According to DFT (r2SCAN), NiAs-type SnCu (biaxially strained by -1% in the (0001) plane) (remark: without LO-TO splitting) has a highest optical phonon frequency at Γ of 224 cm⁻¹.

According to DFT (PBEsol), La2Sc2InN5 (R3m) has an average volume per atom of 14 A^3/atom.

At the hybrid DFT (HSE06) level, V10InGa (C2/m) (biaxially strained by -2% in the (100) plane) shows a density of states within about 0.4 eV of the Fermi energy of 0.537 states/eV per atom, a strain energy per atom of 12.20 meV per atom and a half-trace of the in-plane stress tensor (compression negative) of -7.271 GPa.

According to DD-RSH-CAM, baria (BaO) (P63mc) (fixed PbO cell) has a calculated E_g of 4.4 eV. In experiments on unstrained BaO (cubic, Fm-3m), the band gap is 3.8 eV (300 K).